DFT results

Task: estimate the HSE result for Ag on Mo's site in free-standing monolayer 2H-MoSe2.
Answer: stable charge state at midgap Fermi level 0.00 e, upper end of the range of stable charges 1 e and minimum stable charge state -1 e

Task: estimate the HSE result for a Ti_{i} center in wurtzite beryllium oxide (each chemical potential set to the energy per atom of the pure element) (remark: a lower state may be missing; the guest may have taken a host atom's site; a hybrid suits this metal reservoir poorly; not checked against measurements).
Answer: most stable charge state with the Fermi level at midgap 2 e, ΔEf(q = +3) with the Fermi energy at the VBM -5.13 eV, ΔEf(q = +2) with the Fermi energy at the VBM -1.52 eV and ΔEf(q = 0) with the Fermi energy at the VBM 10.21 eV

Q: What does r2SCAN+rVV10 give for the F adatom defect in free-standing monolayer WTe2 (2H phase)?
A: The stable charge state at midgap Fermi level is -1 e.

Q: What does HSE give for Nb on W's site beside C on S's site in free-standing monolayer 2H-WS2?
A: The stable charge state at midgap Fermi level is -1 e, the upper end of the range of stable charges is 0.00 e and the minimum stable charge state is -1 e.

Task: estimate the HSE result for adsorbed In atom (In_ad) on free-standing monolayer 1T-HfSe2.
Answer: stable charge state at midgap Fermi level 1 e, upper end of the range of stable charges 1 e and minimum stable charge state 0.00 e

Q: What does rev-vdW-DF2 give for Ga on In's site beside a vacancy of Se in free-standing monolayer InSe?
A: The stable charge state at midgap Fermi level is 0.00 e.

Task: estimate the HSE result for an H atom at an interstitial site inside a suspended 1T-PtS2 monolayer.
Answer: stable charge state at midgap Fermi level 0.00 e, upper end of the range of stable charges 1 e and minimum stable charge state -1 e

Q: What does HSE give for adsorbed Pt atom (Pt_ad) on free-standing monolayer 1T-ZrS2?
A: The stable charge state at midgap Fermi level is 0.00 e, the upper end of the range of stable charges is 2 e and the minimum stable charge state is 0.00 e.

Q: What does r2SCAN with HSE06 band edges give for a Zn_{i} center in c-boron nitride (each chemical potential set to the energy per atom of the pure element) (remark: a lower state may be missing; the guest may have taken a host atom's site; not converged with the cell's size; not checked against measurements)?
A: The most stable charge state with the Fermi level at midgap is 0.00 e.